Within harmonic transition-state theory on rev-vdW-DF2, MoO2Br2(ads) → MoO2Br(ads) + Br(ads) on Mo(110) at a Zn precoverage of 14.3 nm⁻² (surface cell area 1.12 nm²) (remark: this method missed its lab check on clean surfaces' barriers; the barrier may be far too high, as the path may not begin at the reactant's lowest pose; DFT didn't follow the whole path; may be too fast, as any rise to the separated fragments isn't counted) is found to have a log10 of the forward rate constant in s⁻¹ (200 °C) of 7.5, a log10 of the forward rate constant in s⁻¹ (300 °C) of 8.4, a log10 of the forward rate constant in s⁻¹ (400 °C) of 9.1 and a log10 of the reaction probability per collision from the gas (300 °C) of 0.0.